Simulation summary

## Be3Te2S (Cc), Li substituting for Be (site 3 of 3), 1 in 18
r2SCAN results
cell length a: 6.643 Å
unit cell dimension b: 11.56 Å
lattice parameter c: 6.626 Å
mean separation between the doped site and its nearest neighbour (NN): 2.256 Å
relative change in mean atomic volume: 1.074 %

## molybdenum boride (Mo5B6) (Cmmm)
r2SCAN results
cell length a: 3.078 Å
unit cell dimension b: 22.37 Å
lattice parameter c: 3.147 Å